the HfHN adsorbate on the Hf/N-terminated HfN(100) facet was studied in rev-vdW-DF2 (remark: the program warned about an electronic state), where its d<sub>min</sub>(Hf–N), adsorbate Hf to surface N equals 2.11 Å, its nearest-neighbor distance from adsorbate Hf to surface Hf equals 2.99 Å, its d<sub>min</sub>(H–Hf), adsorbate H to surface Hf equals 1.97 Å, its d<sub>min</sub>(N–Hf), adsorbate N to surface Hf equals 1.96 Å, its Hf–H bond distance in the adsorbate equals 2.15 Å and its Hf–N bond distance in the adsorbate equals 1.92 Å.